Simulation summary

crystal & space group & method & remark & result \\
\hline
HfTiTa$_{2}$Ge$_{2}$ & I4mm & PET-OMat-S (machine-learned potential) & - & VRH shear modulus G 57.37 GPa; E$_{Hill}$ 152.5 GPa; single-crystal elastic constant C11 192.5 GPa; single-crystal elastic constant C12 164.4 GPa; single-crystal elastic constant C13 77.75 GPa; single-crystal elastic constant C33 314.8 GPa \\
SbVO$_{4}$ & P2$_{1}$/c & SevenNet-0 (machine-learned potential) & not the ground state & VRH shear modulus G 74.98 GPa; E$_{Hill}$ 197.2 GPa; polycrystalline Poisson's ratio ν (Hill average) 0.315; longitudinal acoustic velocity (polycrystalline average) 6.991 km s⁻¹; polycrystalline transverse sound velocity 3.631 km s⁻¹; Debye temperature (elastic) 535.7 K \\
Cs$_{3}$KS$_{2}$ & P$\bar{4}$m2 & PBEsol & - & VRH shear modulus G 5.98 GPa; E$_{Hill}$ 16.00 GPa; single-crystal elastic constant C11 24.41 GPa; single-crystal elastic constant C12 15.07 GPa; single-crystal elastic constant C13 10.11 GPa; single-crystal elastic constant C33 29.06 GPa \\
BaFe$_{2}$P$_{2}$O$_{8}$ & R$\bar{3}$ & MACE-MPA-0 (machine-learned potential) & - & VRH shear modulus G 26.76 GPa; E$_{Hill}$ 71.37 GPa; single-crystal elastic constant C11 154.5 GPa; single-crystal elastic constant C12 73.83 GPa; single-crystal elastic constant C13 42.76 GPa; single-crystal elastic constant C33 74.62 GPa \\
Au$_{3}$Sn$_{3}$Bi & R$\bar{3}$ & SevenNet-l3i5 (machine-learned potential) & doubtful: it relaxed to a cell whose proportions differ from the given one's by over 8% & VRH shear modulus G 5.79 GPa; E$_{Hill}$ 16.75 GPa; single-crystal elastic constant C11 64.74 GPa; single-crystal elastic constant C12 56.10 GPa; single-crystal elastic constant C13 43.61 GPa; single-crystal elastic constant C33 54.89 GPa \\
Al$_{2}$SnSe & I$\bar{4}$2d & PBEsol & - & VRH shear modulus G 24.16 GPa; E$_{Hill}$ 62.55 GPa; single-crystal elastic constant C11 70.46 GPa; single-crystal elastic constant C12 42.69 GPa; single-crystal elastic constant C13 39.01 GPa; single-crystal elastic constant C33 74.19 GPa \\
Ag$_{2}$Sn$_{2}$Si$_{3}$GeTe$_{8}$ & C2/m & SevenNet-l3i5 (machine-learned potential) & - & VRH shear modulus G 23.00 GPa; E$_{Hill}$ 58.60 GPa; highest zone-center phonon frequency of the computed cell 197.2 cm^-1; alloy formation enthalpy from the P2/m parent compounds AgSnGe$_{2}$Te$_{4}$ and AgSnSi$_{2}$Te$_{4}$ -1.087 meV per atom; polycrystalline Poisson's ratio ν (Hill average) 0.274; longitudinal acoustic velocity (polycrystalline average) 3.438 km s⁻¹ \\
Hg$_{2}$Zn$_{2}$SeTe$_{3}$ & P3m1 & Stillinger-Weber (force field) & - & VRH shear modulus G 17.92 GPa; E$_{Hill}$ 47.92 GPa; single-crystal elastic constant C11 75.98 GPa; single-crystal elastic constant C12 38.19 GPa; single-crystal elastic constant C13 34.37 GPa; single-crystal elastic constant C33 75.26 GPa \\